Computed values

1. NiMg₃₁O₃₂ (Pm3̄m, no. 221), temperature: 600 K: r2SCAN+U lattice thermal conductivity 19 W/(m K), isotopically pure lattice thermal conductivity 19 W/(m K), lattice thermal conductivity in 100 nm grains 11 W/(m K), lattice thermal diffusivity 4.5 mm²/s, isochoric heat capacity 4.11 MJ/(m³ K), heat capacity weighted anharmonic linewidth percent of frequency 2.0
2. Gd3FeO6 (Cmc21), at 600 K: r2SCAN+U lattice thermal conductivity (a) 2.4 W/(m K), lattice thermal conductivity (b) 2.1 W/(m K), lattice thermal conductivity (c) 3.1 W/(m K)
3. Pr3AsS5Cl2 (Cc), at 600 K: r²SCAN lattice thermal conductivity 0.64 W/(m K), isotopically pure lattice thermal conductivity 0.64 W/(m K), lattice thermal conductivity in 100 nm grains 0.57 W/(m K), lattice thermal diffusivity 0.39 mm²/s, isochoric heat capacity 1.65 MJ/(m³ K), heat capacity weighted anharmonic linewidth percent of frequency 5.9
4. SnSr₂S₃F₂ (Pnma, no. 62), temperature: 600 K: r²SCAN lattice thermal conductivity (a) 1.4 W/(m K), lattice thermal conductivity (b) 0.96 W/(m K), lattice thermal conductivity (c) 1.0 W/(m K)
5. AlInF₆ (R3̄, no. 148), temperature: 300 K: r²SCAN lattice thermal conductivity (a) 5.4 W/(m K), lattice thermal conductivity (b) 5.4 W/(m K), lattice thermal conductivity (c) 7.8 W/(m K)
6. Ga₅AgSe₈ (P4̄2m, no. 111), temperature: 300 K: r2SCAN+rVV10 lattice thermal conductivity 3.0 W/(m K), isotopically pure lattice thermal conductivity 3.0 W/(m K), lattice thermal conductivity in 100 nm grains 1.9 W/(m K), lattice thermal diffusivity 1.9 mm²/s, isochoric heat capacity 1.60 MJ/(m³ K), heat capacity weighted anharmonic linewidth percent of frequency 1.6
7. FeMnLiO₄ (Imma, no. 74), temperature: 600 K: r2SCAN+U lattice thermal conductivity (a) 9.7 W/(m K), lattice thermal conductivity (b) 7.5 W/(m K), lattice thermal conductivity (c) 8.2 W/(m K)
8. Bi₂InLiK₂ (Ibam, no. 72), temperature: 300 K: r2SCAN+rVV10 lattice thermal conductivity (a) 1.4 W/(m K), lattice thermal conductivity (b) 0.96 W/(m K), lattice thermal conductivity (c) 1.4 W/(m K)
9. ScFeSr₂O₅ (Cmc2₁, no. 36), temperature: 600 K: r2SCAN+U lattice thermal conductivity 2.3 W/(m K), isotopically pure lattice thermal conductivity 2.3 W/(m K), lattice thermal conductivity in 100 nm grains 2.1 W/(m K), lattice thermal diffusivity 0.80 mm²/s, isochoric heat capacity 2.93 MJ/(m³ K), heat capacity weighted anharmonic linewidth percent of frequency 5.6
10. Ba₄RbSb₃O (I4/mcm, no. 140), temperature: 600 K: r2SCAN+rVV10 lattice thermal conductivity 0.59 W/(m K), isotopically pure lattice thermal conductivity 0.59 W/(m K), lattice thermal conductivity in 100 nm grains 0.51 W/(m K), lattice thermal diffusivity 0.52 mm²/s, isochoric heat capacity 1.12 MJ/(m³ K), heat capacity weighted anharmonic linewidth percent of frequency 4.4
11. NaSrBO3 (P21/c), at 300 K: r²SCAN lattice thermal conductivity 1.8 W/(m K), isotopically pure lattice thermal conductivity 1.8 W/(m K), lattice thermal conductivity in 100 nm grains 1.6 W/(m K), lattice thermal diffusivity 0.72 mm²/s, isochoric heat capacity 2.44 MJ/(m³ K), heat capacity weighted anharmonic linewidth percent of frequency 3.8
12. Gd₂Si₂O₇ (Pnma, no. 62), temperature: 600 K: r²SCAN lattice thermal conductivity (a) 2.2 W/(m K), lattice thermal conductivity (b) 2.9 W/(m K), lattice thermal conductivity (c) 2.5 W/(m K)
13. SnAu₃P₇ (P2₁/m, no. 11), temperature: 600 K: r²SCAN lattice thermal conductivity (a) 0.68 W/(m K), lattice thermal conductivity (b) 0.76 W/(m K), lattice thermal conductivity (c) 0.70 W/(m K)
14. ScSrAsH₂ (Cmcm, no. 63), temperature: 300 K: r²SCAN lattice thermal conductivity (a) 14 W/(m K), lattice thermal conductivity (b) 7.6 W/(m K), lattice thermal conductivity (c) 11 W/(m K)
15. pyrite-type SiN₂, temperature: 600 K: r²SCAN lattice thermal conductivity 89 W/(m K), isotopically pure lattice thermal conductivity 92 W/(m K), lattice thermal conductivity in 100 nm grains 54 W/(m K), lattice thermal diffusivity 19 mm²/s, isochoric heat capacity 4.56 MJ/(m³ K), heat capacity weighted anharmonic linewidth percent of frequency 0.51
16. CrYOTe₂ (C2/m, no. 12), temperature: 600 K: r²SCAN (remark: metallic, and in good metals electrons carry most of the heat; the lattice part leaves out scattering by electrons, so may be too high) lattice thermal conductivity (a) 1.5 W/(m K), lattice thermal conductivity (b) 2.5 W/(m K), lattice thermal conductivity (c) 0.93 W/(m K)